## SrCu2As2 (I4/mmm)
r2SCAN meta-GGA results
formation energy from the elements: -0.42 eV atom⁻¹